First-principles data

When inverse Heusler Fe2CoAl is calculated with r²SCAN, the density is 7.04 g/cm³, the energy above competing phases is 68 meV/atom, the cohesive energy is 4.63 eV/atom and the states at Fermi level is 0.80 per eV per atom. We ran r²SCAN+U on BaFe2Ti2O8 (C2/m) and found that its density is 5.13 g/cm³. We ran r²SCAN+rVV10 on Cs2PuCl6 (P-3m1) and found that its density is 4.24 g/cm³, its energy above competing phases is -119 meV/atom and its cohesive energy is 3.81 eV/atom. We ran r²SCAN on CaEu2F6 (P-62m) and found that its density is 6.21 g/cm³, its energy above competing phases is 18 meV/atom and its cohesive energy is 5.43 eV/atom. We ran r²SCAN on Li2MgTiO4 (Pmn21) and found that its density is 2.82 g/cm³, its energy above competing phases is 49 meV/atom and its cohesive energy is 5.46 eV/atom. When Ba3BN3 (P4/mmm) is calculated with r²SCAN, the density is 5.23 g/cm³ and the cohesive energy is 4.81 eV/atom. When CuTeSeBr (P21/c) is calculated with r²SCAN+rVV10, the density is 5.46 g/cm³, the energy above competing phases is -23 meV/atom and the cohesive energy is 2.97 eV/atom. We ran PBE on K3BiO4 (P-1) and found that its density is 4.04 g/cm³, its energy above competing phases is 14 meV/atom and its cohesive energy is 3.49 eV/atom. When Sr2CoMoO6 (Fm-3m) is calculated with r²SCAN+U, the density is 5.70 g/cm³ and the energy above competing phases is 8 meV/atom. We ran r²SCAN+rVV10 on Ca2PdSb (Fm-3m) and found that its density is 5.28 g/cm³, its energy above competing phases is 163 meV/atom, its cohesive energy is 3.78 eV/atom and its states at Fermi level is 0.32 per eV per atom. When (H3O)SiH3F2 (P1) is calculated with r²SCAN+D3, the density is 1.47 g/cm³. We ran r²SCAN on dilithium molybdate (C2/c) and found that its density is 2.92 g/cm³, its energy above competing phases is 42 meV/atom and its cohesive energy is 5.16 eV/atom. When Li2MoO4 (R-3) is measured, the density is 3.03 g/cm³ (single crystal). When MgMnVTe3 (P-6c2) is calculated with r²SCAN+rVV10, the density is 5.84 g/cm³, the energy above competing phases is 27 meV/atom and the cohesive energy is 3.67 eV/atom. When CuNi4O8 (R-3m) is calculated with r²SCAN, the density is 5.34 g/cm³, the energy above competing phases is 25 meV/atom, the cohesive energy is 4.41 eV/atom and the states at Fermi level is 0.27 per eV per atom. When half-Heusler ZrRhSb is calculated with r²SCAN, the density is 8.41 g/cm³, the energy above competing phases is -315 meV/atom and the cohesive energy is 5.70 eV/atom. When CsF4 (I-42d) is calculated with r²SCAN, the density is 3.43 g/cm³, the energy above competing phases is 24 meV/atom and the cohesive energy is 2.08 eV/atom. When Cs2NaPbF6 (Fm-3m) is calculated with r²SCAN+U, the density is 5.36 g/cm³. We ran r²SCAN+U on Sr5Co2Fe2O11 (I4/mmm) and found that its density is 5.23 g/cm³. When rubidium arsenide (P63/m) is calculated with r²SCAN, the density is 2.71 g/cm³, the energy above competing phases is 18 meV/atom, the cohesive energy is 1.66 eV/atom and the states at Fermi level is 0.19 per eV per atom. We ran r²SCAN on cubic sodium chlorate and found that its density is 2.53 g/cm³, its energy above competing phases is 121 meV/atom and its cohesive energy is 2.91 eV/atom. In the lab, NaClO3 (P213) shows a density of 2.49 g/cm³ (FeSi type). We ran r²SCAN on BaCuN (C2/c) and found that its density is 5.76 g/cm³, its energy above competing phases is -40 meV/atom, its cohesive energy is 4.06 eV/atom and its states at Fermi level is 0.02 per eV per atom. We ran r²SCAN+rVV10 on cubic sodium thiophosphate and found that its density is 2.29 g/cm³, its energy above competing phases is 6 meV/atom and its cohesive energy is 3.46 eV/atom. In experiments on it, the density is 2.2 g/cm³ (cubic, approximate value). When Ba2BC2N2(CN) (P21/m) is calculated with r²SCAN, the density is 3.51 g/cm³, the energy above competing phases is 350 meV/atom and the cohesive energy is 5.75 eV/atom. We ran r²SCAN on Mn2CoGa (P4122) and found that its density is 7.57 g/cm³, its energy above competing phases is 77 meV/atom, its cohesive energy is 3.64 eV/atom and its states at Fermi level is 0.52 per eV per atom. When LaCoC (P42/mmc) is calculated with PBEsol, the density is 6.97 g/cm³ and the states at Fermi level is 0.65 per eV per atom. When NaCaLa2Sb3 (Cc) is calculated with r²SCAN+rVV10, the density is 5.23 g/cm³, the energy above competing phases is 74 meV/atom and the cohesive energy is 4.09 eV/atom. When ordered CrBr0.5Cl1.5 (Pm) is calculated with r²SCAN+rVV10, the density is 3.46 g/cm³, the energy above competing phases is 10 meV/atom and the cohesive energy is 3.47 eV/atom. When Mg5Ag9Ga6 (I-4) is calculated with PBE, the density is 7.00 g/cm³, the energy above competing phases is 23 meV/atom, the cohesive energy is 2.43 eV/atom and the states at Fermi level is 0.28 per eV per atom. We ran r²SCAN on osmium diboride (R-3m) and found that its density is 13.02 g/cm³, its cohesive energy is 6.98 eV/atom and its states at Fermi level is 0.375 per eV per atom. Experiment gives OsB2 (orthorhombic, Pmmn) a density of 12.83 g/cm³ (theoretical density from lattice). We ran r²SCAN on Cs2TlGaF6 (Fm-3m) and found that its density is 5.65 g/cm³, its energy above competing phases is -37 meV/atom and its cohesive energy is 4.00 eV/atom. When MnWI5 (Cmme) is calculated with r²SCAN+U+rVV10, the density is 5.18 g/cm³ and the energy above competing phases is 55 meV/atom. When Cs2RbAu(N3)2 (C2/m) is calculated with r²SCAN+rVV10, the density is 4.69 g/cm³ and the cohesive energy is 3.74 eV/atom.